DFT results

Q: What does DFT-r2SCAN give for neutral Si<sub>Cu</sub> (6-fold site) in CaCu<sub>6</sub>Si<sub>2</sub> in P4/mmm (36-atom cell)?
A: The density of states within about 0.4 eV of the Fermi level is 0.283 states/eV per atom.

Task: estimate the DFT-HSE06 result for Y<sub>2</sub>ZrN<sub>3</sub> in I4/mmm.
Answer: density of states within about 0.4 eV of the Fermi level 0.160 states/eV per atom

Q: What does DFT-HSE06 give for Ti<sub>2</sub>Co<sub>4</sub>Al<sub>3</sub> in P-3m1?
A: The density of states within about 0.4 eV of the Fermi level is 0.226 states/eV per atom, the spin polarisation near the Fermi level is 72.01 % and the largest spin moment on one atom is 1.659 μB.

Task: estimate the DFT-r2SCAN result for Sb<sub>Ge</sub> in PtNi<sub>3</sub>GeSi<sub>3</sub> in R3 (1 in 4) (remark: doubtful: the average over energy may be far from the value at the Fermi level itself, and can even change the other way).
Answer: density of states within about 0.4 eV of the Fermi level 0.299 states/eV per atom

Q: What does DFT-r2SCAN give for Cr substituting for Ti (site 4 of 5) in Hf2ZrTi5N8 in R3m (6.67% Cr)?
A: The density of states within about 0.4 eV of the Fermi level is 0.361 states/eV per atom, the spin polarisation near the Fermi level is -0.54 %, the net spin moment of the cell is 2.423 μB and the largest spin moment on one atom is 2.463 μB.

Q: What does DFT (LDA) give for Y<sub>Ba</sub> in Ba<sub>2</sub>Ir<sub>3</sub>O<sub>9</sub> in I23 (1 in 4)?
A: The density of states within about 0.4 eV of the Fermi level is 0.640 states/eV per atom.

Task: estimate the WC result for Mg<sub>Al</sub> in gamma TiAl (25% Mg).
Answer: density of states within about 0.4 eV of the Fermi level 0.971 states/eV per atom

Task: estimate the HISS result for neutral In<sub>Ga</sub> in ordered CuIn<sub>1.5</sub>Ga<sub>0.5</sub> in P-4m2 (24-atom cell).
Answer: density of states within about 0.4 eV of the Fermi level 0.252 states/eV per atom